{"compound": "bare GaAs(110)", "system": "N atom (bonded to 2 H and N) of intact adsorbed N2H4, coverage 0.74 per nm²", "method": "HSE06 ΔSCF on r2SCAN+rVV10 geometries", "remark": "not checked against measurements", "core-level N 1s binding-energy shift (relative to N bonded to 2 H and N in gaseous N2H4) [eV]": -0.51}
{"compound": "Ruddlesden-Popper phase Ba4Zr3O10", "system": "(001) film at +2% biaxial strain, space group Cmce, the ideal Ruddlesden-Popper cell's axes a ≤ b", "method": "LDA", "remark": "the same calculation in PBEsol on the r2SCAN+rVV10 structure missed its lab check; its symmetry isn't settled", "optical permittivity along a": 4.71, "optical permittivity along b": 4.71, "optical permittivity along c": 4.78}
{"compound": "AgGaP2S6 monolayer isostructural with monolayer CuInP2S6", "system": "relaxed from a polar start", "method": "r²SCAN", "remark": "not checked against measurements; it has no polar well", "lattice constant [Å]": 6.074, "thickness between its outer atomic planes [Å]": 3.27, "electrostatic potential step (vacuum above minus below) [V]": 0.001}
{"compound": "sapphire (Al2O3)", "system": "Ga–Zn complex (GaAl–ZnAl), charge +1, spin 1, about C1 symmetry, nucleus: O with 2 Al at 1.85 to 1.94 Å, 1 Zn at 1.92 Å and 1 Ga at 2.08 Å, 2.86 Å from the atom with the most spin", "method": "PBEsol on HSE06 geometries", "remark": "HSE06, which gave the structure, may spread the hole too far", "isotropic ¹⁷O hyperfine coupling a [MHz]": -6.65, "axial ¹⁷O hyperfine coupling b (A∥ = a + 2b) [MHz]": -13.8, "quadrupole coupling eQVzz/h of ¹⁷O [MHz]": -4.57, "net spin on the atom (in its Voronoi cell) [electrons]": 0.170}
{"compound": "p(2×2)-O/Ir(111) (0.25 ML, fcc hollow)", "system": "surface O atom (bonded to Ir, and to Ti of the adsorbate; 0.8 Å above the adsorbate-free surface's top heavy atom) beside reacted TiBr4 (split into Br3Ti (on Ir and O) and Br (on Ir)), coverage 0.98 per nm²", "method": "RPBE ΔSCF on r2SCAN+rVV10 geometries", "remark": "its lab check passed, but had no case like this; other products may be lower", "core-level O 1s binding energy (from the Fermi level, calibrated to one measured line) [eV]": 529.31}
{"compound": "wurtzite GaN", "space_group": "P63mc", "system": "Be on Ga's site next to interstitial F, in its lowest form at each charge", "method": "HSE06", "remark": "not checked against measurements", "lowest principal value of the elastic dipole (positive if it expands the crystal) (charge -1, Fermi level at the valence band top) [eV]": -2.4, "middle principal value of the elastic dipole (positive if it expands the crystal) (charge -1, Fermi level at the valence band top) [eV]": -0.6, "highest principal value of the elastic dipole (positive if it expands the crystal) (charge -1, Fermi level at the valence band top) [eV]": 19.4}
{"compound": "quartz-type GeO2", "system": "Ti on the Ge site (TiGe), charge +1, spin 1/2, about C1 symmetry, nucleus: Ge with 4 O at 1.73 to 1.76 Å, 4.36 Å from the atom with the most spin", "method": "PBEsol on HSE06 geometries", "remark": "a lower, rearranged state exists; the isotropic part lacks core polarization", "isotropic ⁷³Ge hyperfine coupling a [MHz]": 1.76, "axial ⁷³Ge hyperfine coupling b (A∥ = a + 2b) [MHz]": -0.02}
{"compound": "chlorine-on-oxygen substitutional defect in amorphous indium-gallium-zinc oxide (In:Ga:Zn molar ratio of 1:1:2)", "system": "at an O site originally bonded to Zn at 1.98 Å, In at 2.11 Å, Zn at 2.13 Å, In at 2.21 Å, Fermi level at the conduction band minimum, against ½Cl2 and ½O2", "method": "HSE06", "remark": "a learned potential made the glass; not checked against measurements; one site in one model; includes a lasting rearrangement of the glass", "formation energy (charge +1) [eV]": 1.81}
{"compound": "amorphous In-Ga-Zn-O (In:Ga:Zn = 1:3:2)", "system": "O atom (bonded to 2 Ga and 1 Zn; 3.43 Å from the defect) at an O vacancy holding one H (charge +1; as H on metal; the missing O was bonded to 2 In and 1 Ga; nearest metals In at 1.9 Å, In at 2.1 Å, Ga at 2.8 Å, Zn at 3.3 Å and Ga at 3.4 Å)", "method": "LAK on r2SCAN geometries", "remark": "such values missed their lab check; a learned potential made the glass", "quadrupole coupling C_Q of ¹⁷O [MHz]": 5.25}
{"compound": "a Si dangling bond (backed by three O) near the interface of SiO2 on Si0.75Ge0.25(110) strained to Si", "system": "4.3 Å into the amorphous SiO2 from interface 2, total charge 0, reaction: Si-Cl + H2O → Si-OH + HCl", "method": "r2SCAN + harmonic transition-state theory", "remark": "one path at one site in one model; an end point may not be fully relaxed; only H's modes are counted, with one too many at the saddle; no tunnelling; not checked against measurements", "kinetic isotope effect on the forward rate, hydrogen over deuterium (at 125 °C)": 1.3, "kinetic isotope effect on the forward rate, hydrogen over deuterium (at 400 °C)": 1.2, "kinetic isotope effect on the reverse rate, hydrogen over deuterium (at 125 °C)": 0.6, "kinetic isotope effect on the reverse rate, hydrogen over deuterium (at 400 °C)": 0.8}
{"compound": "Zr-doped wurtzite ZnO with Zr on 4.17% of cation sites and charge-compensating vacancies on 4.17% of cation sites", "system": "stress-free, one quasi-random Zn44Zr2O48 cell", "method": "PBEsol", "remark": "the same calculation in r2SCAN+rVV10 missed its lab check; the gap is narrow, which makes responses unsure", "optical permittivity perpendicular to c": 4.99, "optical permittivity along c": 5.06}
{"compound": "bare Rh(111)", "system": "C atom (bonded to 3 C, and to Rh of the surface) of intact adsorbed Ru(EtCp)2, coverage 1.01 per nm²", "method": "PBEsol ΔSCF on r2SCAN+rVV10 geometries", "remark": "its lab check passed, but had no case like this; partly dissociated, with a bond stretched by over 18%", "core-level C 1s binding energy (from the Fermi level, calibrated to one measured line) [eV]": 284.47}
{"compound": "α-quartz SiO2", "space_group": "P3221", "system": "C on Si's site next to Zr on Si's site, charge +1, spin 1/2, about C1 symmetry, nucleus: O with 1 Si at 1.68 Å, with the most spin", "method": "HSE06", "isotropic ¹⁷O hyperfine coupling a [MHz]": -42.6, "axial ¹⁷O hyperfine coupling b (A∥ = a + 2b) [MHz]": -134, "quadrupole coupling eQVzz/h of ¹⁷O [MHz]": -15.4, "field-gradient asymmetry η": 0.50, "net spin on the atom (in its Voronoi cell) [electrons]": 0.910, "net s spin on the atom (in its PAW sphere) [electrons]": 0.012}
{"compound": "gaseous V(C13H19)2 (C13H19 has SMILES C=C(C)[CH-]C1=CCC2CC1C2(C)C)", "system": "from the crystal with space group P212121, 8 formula units per primitive cell", "method": "rev-vdW-DF2", "dipole moment [D]": 0.01, "mean V-C bond length [Å]": 2.218}
{"compound": "gaseous Ti(SH)2", "system": "name: bis(sulfanyl)titanium", "method": "G0W0@ωB97X-D3(BJ)//ωB97X-D3(BJ)", "remark": "not checked against measurements", "binding energy of occupied level 7 (counted from the highest, with levels of like energy grouped) [eV]": 11.2, "binding energy of occupied level 8 (counted from the highest, with levels of like energy grouped) [eV]": 13.7, "binding energy of occupied level 9 (counted from the highest, with levels of like energy grouped) [eV]": 21.6}
{"compound": "amorphous In-Ga-Zn-O (In:Ga:Zn = 5:1:3)", "system": "Zn atom (bonded to 5 O; 3.77 Å from the defect) at an O vacancy with one H 3.7 Å away (charge +1; as H on metal; the missing O was bonded to 3 In and 1 Zn; the metals nearest to the vacant site are Zn at 1.6 Å, In at 2.1 Å, In at 2.6 Å, Zn at 3.0 Å and In at 3.0 Å)", "method": "LAK on r2SCAN geometries", "remark": "such values missed their lab check; a learned potential made the glass", "quadrupole coupling C_Q of ⁶⁷Zn [MHz]": 17.4}
{"compound": "GaF3(01-12) surface at its five-coordinated site", "system": "ligand transfer F* + B(CH3)3 → CH3* + BF(CH3)2, which hands CH3 to a top Ga atom (originally bonded to 5 F), 2.01 nm² cell", "method": "RPBE//r2SCAN+rVV10", "remark": "r2SCAN+rVV10 missed its lab check on barriers; a lower path may exist; a more strongly bound state lies off this path", "overall barrier (largest rise from any state to a later one, desorption included) [eV]": 0.67}
{"compound": "amorphous oxide of Ga and Zn in the atomic ratio 2:1", "system": "Zn atom (bonded to 3 O and 1 H; to 4 O without the defect; 1.65 Å from the defect) at an O vacancy holding two H (charge +2; as one H on metal and a hydroxyl; the missing O was bonded to 2 Ga and 1 Zn; nearest metals Zn at 1.7 Å, Ga at 1.8 Å, Ga at 3.1 Å, Ga at 3.3 Å and Ga at 3.3 Å)", "method": "r²SCAN", "remark": "not checked against measurements; a learned potential made the glass; includes a lasting rearrangement of the glass; without the cell's charged background, about 0.2 eV higher per unit of positive charge; with the core hole its sign may differ", "initial-state Zn 1s binding-energy shift (relative to its element's mean in the defect-free film) [eV]": 0.39, "initial-state Zn 1s binding-energy shift (relative to the same atom without the defect) [eV]": 0.46}
{"compound": "bare (0001) face of beta-Si3N4", "system": "surface Si atom (bonded to 3 N, and to Ru of the adsorbate; 0.2 Å below the adsorbate-free surface's top heavy atom) beside intact adsorbed RuCp2, coverage 0.67 per nm²", "method": "HSE06 ΔSCF on r2SCAN+rVV10 geometries", "remark": "its lab check passed, but had no case like this; the surface is metastable, as it has a lower form; partly dissociated, with a bond stretched by over 18%", "core-level Si 2p3/2 binding energy (from the vacuum level of the adsorbate-free surface, calibrated to one measured line) [eV]": 106.45, "core-level Si 2p3/2 binding-energy shift (relative to the substrate's own line) [eV]": -0.36}
{"compound": "(100) LiF surface", "system": "reaction Li(OH)* → Li vacancy + Li(OH)(g) at a top Li atom (originally bonded to 5 F), 1.18 nm² cell", "method": "rev-vdW-DF2//r2SCAN+rVV10", "remark": "not checked against measurements", "desorption energy of the etch product [eV]": 3.54}
{"compound": "gas-phase oxidative addition Ru(PhEt) + H2S → RuH(PhEt)(SH)", "system": "PhEt: ethylbenzene", "method": "PBE0-D3(BJ)//ωB97X-D3(BJ) (ωB97X-V for some structures)", "remark": "the same calculation in ωB97M-V missed its lab check on activation energies", "activation enthalpy at 298 K (from separated reactants, triplet path) [kJ/mol]": -91.2}
{"compound": "ZnSnO3 in the amorphous state", "system": "reaction Zn-O + H2 → Zn-H + H-O of one molecule with one Zn-O bond, at one 2 Å bond picked for a low transition state, with the attacked Zn bonded to 4 O, and the leaving O to 1 Zn and 2 Sn at angles of 102° and 117° to the bond", "method": "r2SCAN+rVV10", "remark": "this method missed its lab check on reaction energies; a learned potential made the glass; other bonds change too; the search is unsure in glasses with a metal; reducing the cations instead may be far more favourable", "reaction energy (from the free gas and the empty glass, negative if favourable) [eV]": 0.55}
{"compound": "hydroxylated wurtzite ZnO(10-10) with 3.0 terminal OH, 3.0 bridging OH and 3.0 H2O per nm²", "system": "surface O atom (bonded to 3 Zn, and to Zn of the adsorbate; 1.6 Å below the adsorbate-free surface's top heavy atom) beside the adsorbed product of the step O-H* + ZnEt2 → O-ZnEt* + C2H6, coverage 0.75 per nm²", "method": "r2SCAN ΔSCF on r2SCAN+rVV10 geometries", "remark": "its lab check passed, but had no case like this; the product may have lower forms", "core-level O 1s binding energy (from the vacuum level of the adsorbate-free surface, calibrated to one measured line) [eV]": 535.19, "core-level O 1s binding-energy shift (relative to the substrate's own line) [eV]": 0.23, "initial-state part of the O 1s shift (relative to the substrate's own line) [eV]": 0.14, "final-state (screening) part of the O 1s shift (relative to the substrate's own line) [eV]": 0.09}
{"compound": "Ge vacancy defect near the (001) Ge/SiO2 interface", "system": "0.8 Å into the Ge from interface 1, at a site bonded to 2 Ge + 2 O", "method": "HISS", "remark": "one site in one model; a metastable level in HSE06; a nearby site is lower; a lower state of another sort isn't counted; includes a wider rearrangement of the stack; the carrier is trapped on other atoms nearby; not converged with the cell's size; the same calculation in HSE06 missed its lab check", "transition level above valence band of Ge (-1/-2) [eV]": 0.88}
{"compound": "an extra Pd atom in hydrogenated amorphous silicon nitride (SiN:H) with 20% H", "system": "charge -1, mean over cells' lowest sites", "method": "r²SCAN", "remark": "this method missed its lab check; the glass is a bond-switching model; the guest binds to a flaw of the glass in some cells", "distance from Pd to its nearest atom [Å]": 1.72}
{"compound": "gas-phase dissociative electron attachment e⁻ + ScH(NEtMe)2 → ScH(NEtMe)⁻ (rearranged) + NEtMe", "method": "r2SCAN-D4//ωB97X-D3(BJ)", "remark": "not checked against measurements", "thermochemical threshold energy at 0 K [eV]": 2.99}
{"compound": "reaction SiH3Cl* → SiH2Cl* + H* on Si-terminated tetragonal MoSi2(112) precovered with 3.6 (Cp) per nm²", "system": "1.65 nm² cell", "method": "r2SCAN+rVV10//rev-vdW-DF2", "remark": "the same calculation in rev-vdW-DF2 missed its lab check on clean surfaces' barriers; the layer rearranges into a higher form than its reference, and a lower one may exist; the search may have missed a lower arrangement of the layer", "activation barrier from the adsorbed reactant [eV]": 0.81, "reverse activation barrier from the separately adsorbed products [eV]": 0.87, "energy of the transition state relative to the gas-phase reactant [eV]": 0.49}
{"compound": "TaN", "space_group": "#187", "system": "free-standing (0001) slab, 0.72 nm thick,, 5 atomic layers, both faces Ta-terminated, with 6.7 H atoms/nm² adsorbed in an ordered layer on the top face", "method": "r²SCAN", "remark": "magnetic here, unlike the bulk, perhaps spuriously; not relaxed again in its lowest spin state", "relaxed interlayer spacing (layers 1 and 2 from the top) [Å]": 1.451, "relaxed interlayer spacing (layers 2 and 3 from the top) [Å]": 1.439, "relaxed interlayer spacing (layers 3 and 4 from the top) [Å]": 1.414}
{"compound": "reaction Ru(chd)(CO)3* → Ru(chd)(CO)2* + CO* on Ru(10-15) precovered with 5.9 CO per nm²", "system": "1.69 nm² cell, chd: 1,3-cyclohexadiene", "method": "harmonic transition-state theory on RPBE//rev-vdW-DF2", "remark": "any barrier to entering the layer is left out; may be too fast, as any rise to the separated fragments isn't counted", "log10 of the reaction probability per collision from the gas (300 °C, if the layer doesn't block it)": -5.0}
{"compound": "SiH2I2* → SiHI2* + H* step on Si-terminated NiSi2(111) at a PF3 precoverage of 1.7 nm⁻²", "system": "1.15 nm² cell", "method": "rev-vdW-DF2", "Si-H distance in the transition state (breaking bond) [Å]": 1.67, "magnitude of the transition state's imaginary frequency (rigid slab) [cm-1]": 378, "net Bader charge on the adsorbate in the transition state [e]": -0.21, "zero-point correction to the forward barrier [eV]": -0.09}
{"compound": "substitutional Rh at a top-layer Si site of the Si-terminated NbSi2(10-12) surface", "system": "Rh relaxes off the site", "method": "BEEF-vdW on rescaled rev-vdW-DF2 geometries", "remark": "the same calculation in rev-vdW-DF2 missed its lab check on pure metals; metastable, as the impurity lies lower away from the site", "substitution energy (Rh taken from solid Rh, Si returned to solid Si) [eV]": 0.91, "segregation energy (from the like site 4.1 Å deep, negative if this site is favored) [eV]": -0.48}
{"compound": "ferroelectric orthorhombic HfO2", "system": "Y–H complex (Y_Hf–H_i), in its lowest form at each charge", "method": "HSE06", "remark": "not checked against measurements", "lowest principal value of the elastic dipole (positive if it expands the crystal) (charge -2, Fermi level at the valence band top) [eV]": 5.7, "middle principal value of the elastic dipole (positive if it expands the crystal) (charge -2, Fermi level at the valence band top) [eV]": 11.7, "highest principal value of the elastic dipole (positive if it expands the crystal) (charge -2, Fermi level at the valence band top) [eV]": 23.4}